Calculated properties

formula  symmetry  case  theory  result
TiW  Cmmm  +1% biaxial strain in the (001) plane  PET-OMat-S (machine-learned potential)  energy relative to the unstrained cell 2.103 meV/atom; mean in-plane stress, positive in tension 2.077 GPa
ZrHfGeN  R3m  -3% uniaxial strain along [0001]  PET-OMat-S (machine-learned potential)  energy relative to the unstrained cell 3.934 meV/atom; uniaxial stress, positive in tension -3.026 GPa